First-principles data

MgCd₅S₄TeSe in Cm, no. 8 by SevenNet-0 (machine-learned potential) -> shear modulus (Hill average) 14.17 GPa, Young's modulus (Hill average) 38.55 GPa, highest zone-centre vibration of the computed cell 292.2 cm⁻¹, energy of mixing from MgCd5S4Te2 and MgCd5S4Se2 in the Cm structure 3.497 meV/atom, Poisson's ratio (Hill average) 0.360, longitudinal speed of sound in a polycrystal 3.764 km/s
CaAg3B in P-6m2, on the lattice of CaPt3B by DFT-HSE06 -> density of states within about 0.2 eV of the Fermi level 0.272 states/eV per atom
CdZn₄Se₄Te in Imm2, no. 44 by TM -> hole mass (harmonic mean over directions) 0.566 m_e
AuGaS2 in R-3m by DFT-PBEsol (remark: without LO-TO splitting) -> top optical phonon 442 cm-1
Rb₄AuHCl₂ in P2/m, no. 10 by r²SCAN+D3(BJ)-ATM -> energy of formation -1.24 eV/atom
Na₂PdF₆ in P3̄m1, no. 164, at 5 GPa by DFT-r2SCAN -> lattice constant a 5.375 Å, lattice constant c 3.991 Å, density 4.430 g/cm³, mean distance to the nearest neighbour 2.022 Å, mean distance from the Na site to its 12 nearest neighbours 2.583 Å
Ga₄SiGeSe₂ in I4̄, no. 82 by GAM -> mean electron mass 0.07 m_e
YAlAs₂ in P3m1, no. 156 by MACE-MPA-0 (machine-learned potential) -> volume 28.5 Å³/atom
Mg2SnGeAs4 in I-4 by PET-MAD-S 1.6 (machine-learned potential) -> lowest optical phonon at the zone centre (negative if imaginary) 74.97 cm⁻¹
CaAg2P in Cm by DFT-r2SCAN (remark: without LO-TO splitting) -> top optical phonon 333 cm-1
CsSrH₂F in P4/mmm, no. 123, ε_biax = +2% in the (001) plane by DFT-HSE06 -> calculated smallest direct gap 3.823 eV
gamma-InSe in R3m, no. 160, uniaxial ε_[11̄00] = -3%, ε_⊥ = 0 by HSE06+D3 -> calculated band gap 1.47 eV; vs observed: unstrained InSe (rhombohedral, R3m): band gap = 1.32 eV (indirect)